First-principles data

With HSE06, we obtain for Co_Ta in TaTe₄ (C2/c) (1 in 6) (remark: doubtful: the moment doesn't fit the electron count, so bands are partly filled on this k-mesh) a net spin moment of the cell of 3 μB and a largest spin moment on one atom of 2.296 μB.
With PBEsol, we obtain for neutral V_N (site 1 of 5) in AlN (R3m) (70-atom cell) a net spin moment of the cell of 1 μB and a largest spin moment on one atom of 0.059 μB.
Calculations on Sn_I (site 2 of 2) in a sheet of LiInI₄O₁₂ (1 in 8) with PBEsol yield a net spin moment of the cell of 1 μB and a largest spin moment on one atom of 0.493 μB.
With HSE06, we obtain for NaAl₁₁N₁₂ (R3) (far pair) (remark: doubtful: the cell, or its vacuum, may be too small for this result) a net spin moment of the cell of 2 μB.
Calculations on Ga_Ni in wolframite-type NiMoO₄ (1 in 4) with PBEsol (remark: not the ground state) yield a net spin moment of the cell of 5 μB and a largest spin moment on one atom of 1.349 μB.
Calculations on In_Cd (site 4 of 4) in Cd₂ZnS₂Te (P3m1) (6.25% In) with mTASK (remark: doubtful: the moment doesn't fit the electron count, so bands are partly filled on this k-mesh) yield a net spin moment of the cell of 0.778 μB and a largest spin moment on one atom of 0.262 μB.
Calculations on Ru_Ge in ZnGeO₃ (Pnma) (1 in 8) with PBEsol yield a net spin moment of the cell of 2 μB.
With PBEsol, we obtain for As_Se in LiH₂SeI (Pmma) (1 in 8) a net spin moment of the cell of 1 μB.
Calculations on Bi_Pb in K₂PbO₃ (Cmc2₁) (1 in 6) with EV93 yield a net spin moment of the cell of 1.002 μB and a largest spin moment on one atom of 0.161 μB.
With PBEsol, we obtain for Pb substituting for In in Zn2In3AlO8 (R-3m) (1 in 6) (remark: doubtful) a net spin moment of the cell of 0.113 μB and a largest spin moment on one atom of 0.021 μB.
Calculations on vanadium at the silicon position in beta-MoSi₂ (P6₂22) (1 in 18) with r2SCAN+D3(BJ) (remark: doubtful: the moment doesn't fit the electron count, so bands are partly filled on this k-mesh) yield a net spin moment of the cell of 1.148 μB and a largest spin moment on one atom of 1.295 μB.
Calculations on Ga_Co in Sr₂CoGe₂O₇ (P-42₁m) (1 in 4) with r2SCAN (remark: doubtful: the moment doesn't fit the electron count, so bands are partly filled on this k-mesh) yield a net spin moment of the cell of 8.963 μB and a largest spin moment on one atom of 2.535 μB.
With PBEsol, we obtain for neutral V_Sn (site 1 of 2) in Sn₃GeO₈ (C222) (36-atom cell) a net spin moment of the cell of 4 μB and a largest spin moment on one atom of 0.572 μB.
With PBEsol, we obtain for Sb_Pb in YCuPbS₃ (Pnma) (1 in 8) a net spin moment of the cell of 1 μB and a largest spin moment on one atom of 0.333 μB.
With r2SCAN, we obtain for Ru_Hf in 1T-HfSe₂ (25% Ru) a net spin moment of the cell of 1.905 μB and a largest spin moment on one atom of 1.158 μB.
Calculations on Br_Te (next to 6 Pb) in Pb₂SnSTe₂ (P3m1) (1 in 8) with r2SCAN (remark: doubtful) yield a net spin moment of the cell of 0.000 μB and a largest spin moment on one atom of 0.000 μB.
Calculations on Cl substituting for Ge in cubic antiperovskite Ca3GeO (Pm-3m) (1 in 8) with CAM-B3LYP (remark: doubtful) yield a net spin moment of the cell of 3 μB.
Calculations on Pb_Fe in K₂TlFeO₄ (I-4) (1 in 4) with r2SCAN (remark: not the ground state; doubtful) yield a net spin moment of the cell of 14.07 μB.
With PBEsol, we obtain for W_Ta (site 2 of 2) in LaLuTa₂O₈ (P2) (1 in 4) a net spin moment of the cell of 1 μB and a largest spin moment on one atom of 0.638 μB.
Calculations on Pb_Na in K₂NaInBr₄ (P2/m) (1 in 4) with mBEEF yield a net spin moment of the cell of 0.998 μB and a largest spin moment on one atom of 0.323 μB.
With r2SCAN, we obtain for Pb_Nb in wolframite InNbO₄ (1 in 4) a net spin moment of the cell of 1 μB and a largest spin moment on one atom of 0.133 μB.
Calculations on Ga substituting for Zn in ZnAl2Se4 (P-42m) (1 in 8) with mBEEF yield a net spin moment of the cell of 0.999 μB and a largest spin moment on one atom of 0.286 μB.
With mBJ, we obtain for neutral V_F in YBiO₂F₂ (P-4m2) (24-atom cell) a net spin moment of the cell of 1 μB and a largest spin moment on one atom of 0.207 μB.
With WC, we obtain for Ge_Al (site 2 of 2) in InAlSb₂ (R3m) (1 in 8) (remark: doubtful) a net spin moment of the cell of 0.127 μB and a largest spin moment on one atom of 0.017 μB.